Simulation summary

When Zn₂Cd₂TeSe₂S [P2] is calculated with r²SCAN, the hole conductivity effective mass (directional harmonic mean) is 0.262 mₑ and the mixing energy relative to Zn₄TeSe₂S and Cd₄TeSe₂S in the P-42m structure is 14.05 meV per atom.